DFT results

YScTe3 (P21/m) by HSE06 => shortest interatomic distance d_min 2.889 Å
In3SnBi (C2/m) by PBEsol => shortest interatomic distance d_min 3.173 Å
Cd3Mg2Se2Te3 (Cm) by HSE06 => shortest interatomic distance d_min 2.597 Å
Cu2Pd2Ba3 (C2/m) by r2SCAN => shortest interatomic distance d_min 2.515 Å
AlSc2Y3N6 (C2/m) by r2SCAN => shortest interatomic distance d_min 2.229 Å
Ga2SeTe2 (Cc) by HSE06 => shortest interatomic distance d_min 2.355 Å
ZnCu5Au4 (C2/m) by r2SCAN => shortest interatomic distance d_min 2.609 Å
Zn3CdS3Te (Cm) by HSE06 => shortest interatomic distance d_min 2.387 Å
LuHOSe (P21/m) by HSE06 => shortest interatomic distance d_min 0.972 Å
Sn2Mg (C2/m) by r2SCAN => shortest interatomic distance d_min 2.951 Å
Zn4Rh2Mg3 (C2/m) by r2SCAN => shortest interatomic distance d_min 2.635 Å
NbScSr2O6 (P2_1/c) by HSE06 => shortest interatomic distance d_min 1.980 Å
Pd8NbTi2 (C2/m) by r2SCAN => shortest interatomic distance d_min 2.597 Å
Cu5Ni4Co (C2/m) by PBEsol => shortest interatomic distance d_min 2.433 Å
HfTl2Br2I4 (C2/m) by HSE06 => shortest interatomic distance d_min 2.572 Å
Ga3AuHf3 (C2/m) by r2SCAN => shortest interatomic distance d_min 2.423 Å
Sc6As5Se (C2/m) by r2SCAN => shortest interatomic distance d_min 2.688 Å
LiVTiSe4 (Cm) by PBEsol => shortest interatomic distance d_min 2.488 Å
Ge3SiC (Cm) by r2SCAN => shortest interatomic distance d_min 1.903 Å
Y3Ge2Si2 (C2/m) by r2SCAN => shortest interatomic distance d_min 2.395 Å
Mn2Fe3Pd (C2/m) by PBEsol (remark: doubtful) => shortest interatomic distance d_min 2.439 Å
InYSe3 (P2_1/m) by HSE06 => shortest interatomic distance d_min 2.525 Å
Hf2Ni2Zn3 (C2/m) by r2SCAN => shortest interatomic distance d_min 2.447 Å
HgK2Te2 (C2/m) by PBEsol => shortest interatomic distance d_min 2.608 Å
CrCo5 (Cm) by PBEsol (remark: doubtful) => shortest interatomic distance d_min 2.410 Å
GaPtLa2 (P2_1/m) by r2SCAN => shortest interatomic distance d_min 2.846 Å
niobium diarsenide (NbAs2) (C2/m) by r2SCAN => shortest interatomic distance d_min 2.446 Å
CuGaSTe (Cc) by HSE06 => shortest interatomic distance d_min 2.322 Å
Bi2AsS2 (C2/m) by HSE06 => shortest interatomic distance d_min 2.424 Å
alpha-ruthenium tetraphosphide (P2_1/c) by HSE06 => shortest interatomic distance d_min 2.167 Å
YSc2Te4 (C2/m) by r2SCAN => shortest interatomic distance d_min 2.906 Å
Hf4C2SiGe (P-6m2), (11-20) surface, 6.5 Å film by r2SCAN => shortest interatomic distance d_min 2.114 Å